DFT results

Bi₂CuSe₃Cl in C2/m, temperature: 900, bands: hse06, carriers: electrons, doping: 19 by AMSET without the carriers' screening of phonons (r²SCAN's bands fitted to HSE06's, with spin-orbit coupling) => n-type Seebeck coefficient S (10¹⁹ cm⁻³, 900 K, AMSET) -321 uV/K, (S²σ)_max (n-type, T = 900 K, AMSET) 2.4 μW/(cm K²), AMSET power factor at 900 K and optimal electron doping along the most favourable axis 5.4 μW/(cm K²), best-to-worst-axis S²σ ratio at 900 K from AMSET, at the electron concentration that maximizes the best-axis S²σ 6.4, maximum n-type thermoelectric figure of merit at 900 K for an assumed κ_L 0.20
In₂Ga₃As₃S₃ in P31m, temperature: 900, bands: hse06, carriers: electrons, doping: 19 by AMSET without the carriers' screening of phonons (r²SCAN's bands fitted to HSE06's, with spin-orbit coupling) => n-type Seebeck coefficient S (10¹⁹ cm⁻³, 900 K, AMSET) -254 uV/K, (S²σ)_max (n-type, T = 900 K, AMSET) 7.7 μW/(cm K²), AMSET power factor at 900 K and optimal electron doping along the most favourable axis 9.5 μW/(cm K²), best-to-worst-axis S²σ ratio at 900 K from AMSET, at the electron concentration that maximizes the best-axis S²σ 1.5, maximum n-type thermoelectric figure of merit at 900 K for an assumed κ_L 0.47
lithium metavanadate in R3̄, temperature: 900, bands: hse06, carriers: electrons, doping: 19 by AMSET without the carriers' screening of phonons (r²SCAN's bands fitted to HSE06's, with spin-orbit coupling) => n-type Seebeck coefficient S (10¹⁹ cm⁻³, 900 K, AMSET) -637 uV/K, (S²σ)_max (n-type, T = 900 K, AMSET) 3.6 μW/(cm K²), AMSET power factor at 900 K and optimal electron doping along the most favourable axis 5.1 μW/(cm K²), best-to-worst-axis S²σ ratio at 900 K from AMSET, at the electron concentration that maximizes the best-axis S²σ 8.3, maximum n-type thermoelectric figure of merit at 900 K for an assumed κ_L 0.31
Cu₂InGaTe₄ in I4̄ by AMSET without the carriers' screening of phonons (r²SCAN's bands fitted to HSE06's, with spin-orbit coupling) => n-type Seebeck coefficient S (10¹⁹ cm⁻³, 900 K, AMSET) -245 uV/K, Fröhlich scattering rate for electrons in the pristine material at 900 K 37.6 per ps, polar optical phonon (POP) fraction of intrinsic electron scattering at 900 K 82 %